Simulation summary

Compound & Symmetry & System & Theory & Volume [Å³ per atom] \\
\hline
CrCoLi$_2$O$_4$ & C2/m & +1.5% uniaxial strain along [001] & DFT (PBEsol) & 8.3 \\